Formula, Case, Method, Eckart κ(T) for the highest transition state at T = 100 °C, Eckart κ(T) for the highest transition state at T = 200 °C, Eckart κ(T) for the highest transition state at T = 300 °C, Eckart κ(T) for the highest transition state at T = 400 °C
gas-phase abstraction Rh(EtCp)(chd) + CH3 → Rh(cyclo[CH2CHCHCHCHCH])(EtCp) + CH4, "chd: 1,3-cyclohexadiene", ωB97M-V//ωB97X-D3(BJ), 4.1, 2.3, 1.8, 1.5
homogeneous gas reaction in which Pt(CH3)2(CO)2 and SiCl(CH3)3 swap ligands to yield Pt(CH3)Cl(CO)2 and Si(CH3)4, -, ωB97M-V//ωB97X-D3(BJ), 1, 1, 1, 1
gas-phase oxidative addition Rh(EtCp)(CO) + H2O → RhH(EtCp)(OH)(CO), -, ωB97M-V//ωB97X-D3(BJ), 2.4, 1.7, 1.5, 1.3
gas-phase conversion of SiF(CH3)3 to SiF2(CH3)2 via protonolysis by HF with release of CH4, -, ωB97M-V//ωB97X-D3(BJ), 1.7, 1.4, 1.2, 1.2
the gas-phase ligand exchange Ru(CH2CHCH2)2(cod) + BH3 → RuH(CH2CHCH2)(cod) + BH2CH2CHCH2, "cod: 1,5-cyclooctadiene", ωB97M-V//ωB97X-D3(BJ), 1, 1, 1, 1
gas-phase conversion of TaHF4 to TaH2F3 via protonolysis by H2 with release of HF, -, ωB97M-V//ωB97X-D3(BJ), 1, 1, 1, 1
gas-phase conversion of RuF5 to RuF4I via protonolysis by HI with release of HF, -, ωB97M-V//ωB97X-D3(BJ), 1, 1, 1, 1